DFT results

r²SCAN gives GaCu4Y (F-43m) an elastic stiffness constant C11 of 169 GPa, an elastic stiffness constant C12 of 95.5 GPa and an elastic stiffness constant C44 of 60.0 GPa. r2SCAN+rVV10 gives Y4AsTe2S (P2/m) an elastic stiffness constant C11 of 139 GPa, an elastic stiffness constant C12 of 37.7 GPa, an elastic stiffness constant C13 of 54.9 GPa, an elastic stiffness constant C22 of 139 GPa, an elastic stiffness constant C23 of 55.0 GPa and an elastic stiffness constant C33 of 125 GPa. r²SCAN gives Ba2LaInO5 (Cmc21) an elastic stiffness constant C44 of 42.7 GPa, an elastic stiffness constant C55 of 28.3 GPa and an elastic stiffness constant C66 of 43.5 GPa. r2SCAN+rVV10 gives U(C2O4)2·2H2O (C2/c) an elastic stiffness constant C11 of 33.8 GPa, an elastic stiffness constant C12 of 16.1 GPa, an elastic stiffness constant C13 of 25.7 GPa, an elastic stiffness constant C22 of 81.8 GPa, an elastic stiffness constant C23 of 90.7 GPa and an elastic stiffness constant C33 of 112 GPa. r²SCAN predicts that Au5K (P6/mmm) has an elastic stiffness constant C11 of 111 GPa, an elastic stiffness constant C12 of 60.7 GPa, an elastic stiffness constant C13 of 86.0 GPa, an elastic stiffness constant C33 of 187 GPa and an elastic stiffness constant C44 of 33.9 GPa. r²SCAN predicts that Ga2Ru3W (P4/mmm) has an elastic stiffness constant C11 of 318 GPa, an elastic stiffness constant C12 of 201 GPa, an elastic stiffness constant C13 of 210 GPa, an elastic stiffness constant C33 of 362 GPa, an elastic stiffness constant C44 of 118 GPa and an elastic stiffness constant C66 of 134 GPa. r²SCAN gives PdGeSbO6 (C2/c) an elastic stiffness constant C44 of 93.3 GPa, an elastic stiffness constant C55 of 61.6 GPa, an elastic stiffness constant C66 of 100 GPa, an elastic stiffness constant C15 of 3.3 GPa, an elastic stiffness constant C25 of 11.1 GPa and an elastic stiffness constant C35 of 11.6 GPa. r2SCAN+U predicts that FeP2TeO8 (P-1) has an elastic stiffness constant C24 of -0.6 GPa, an elastic stiffness constant C25 of -4.7 GPa, an elastic stiffness constant C26 of 4.1 GPa, an elastic stiffness constant C34 of 0.8 GPa, an elastic stiffness constant C35 of -20.2 GPa and an elastic stiffness constant C36 of 3.7 GPa. r²SCAN predicts that PtGe3P2 (P1) has an elastic stiffness constant C44 of 78.7 GPa, an elastic stiffness constant C55 of 104 GPa, an elastic stiffness constant C66 of 96.0 GPa, an elastic stiffness constant C14 of 9.7 GPa, an elastic stiffness constant C15 of 2.6 GPa and an elastic stiffness constant C16 of -11.0 GPa. r2SCAN+U gives WAlO4 (C2/m) an elastic stiffness constant C44 of 155 GPa, an elastic stiffness constant C55 of 254 GPa, an elastic stiffness constant C66 of 155 GPa, an elastic stiffness constant C15 of 47.7 GPa, an elastic stiffness constant C25 of -36.1 GPa and an elastic stiffness constant C35 of 61.2 GPa. r2SCAN+rVV10 predicts that C8H6ClN3O (P-1) has an elastic stiffness constant C44 of 3.8 GPa, an elastic stiffness constant C55 of 8.0 GPa, an elastic stiffness constant C66 of 3.8 GPa, an elastic stiffness constant C14 of -2.1 GPa, an elastic stiffness constant C15 of 0.8 GPa and an elastic stiffness constant C16 of -3.2 GPa. r²SCAN gives Zn9Pd3Y (C2/m) an elastic stiffness constant C46 of 0.3 GPa.